Calculated properties

Q: What does r²SCAN+rVV10 give for Be3P2 [I-42d]?
A: The average volume per atom is 13.1 A^3/atom.

Task: estimate the DFT-HSE06 result for MgGa2SiP4 [#121].
Answer: average volume per atom 20.6 A^3/atom